First-principles data

We ran SevenNet-0 (machine-learned potential) on CoNiSi4 [P4/mmm] and found that its volume per atom is 13.1 Å^3/atom.